Computed values

Within DFT-r2SCAN, Mo4Ir3Ni3 (P3m1) (remark: doubtful) is found to have an average volume per atom of 14 Å³ per atom.
Sr$_3$NbFe$_2$Se$_9$ (P-3m1) was studied in DFT-PBEsol (remark: without LO-TO splitting), where its maximum zone-center phonon frequency (no LO-TO splitting) equals 263 cm⁻¹.